Computed values

LuRuO4 (space group P21/c) was studied in r2SCAN (remark: has imaginary modes), where its most imaginary phonon frequency equals -10 cm-1, its highest phonon frequency equals 772 cm-1 and its highest longitudinal phonon frequency at gamma equals 772 cm-1.
SrPd3Ag2 (space group P6/mmm) was studied in r2SCAN, where its resistivity at 300 K (a) equals 15 μΩ cm and its resistivity at 300 K (c) equals 7.3 μΩ cm.
Within r2SCAN, ordered Hf₀.₅Ti₀.₅N (space group #123) (at a temperature of 300 K) (remark: metallic, and in good metals electrons carry most of the heat; the lattice part leaves out scattering by electrons, so may be too high) is found to have an electronic thermal conductivity by Wiedemann Franz at 300 K of 31 W/(m K), a lattice thermal conductivity of 32 W/(m K), an isotopically pure lattice thermal conductivity of 35 W/(m K), a lattice thermal conductivity in 100 nm grains of 16 W/(m K), a lattice thermal diffusivity of 11 mm²/s, an isochoric heat capacity of 3.02 MJ/(m³ K) and a heat capacity weighted anharmonic linewidth percent of frequency of 1.7.
LaScSe₃ (space group #62) (at a temperature of 300 K) was studied in r²SCAN+rVV10, where its median speed (heat carriers along the worst direction) equals 1.8 km/s and its median lifetime (heat carriers along the worst direction) equals 6.0 ps.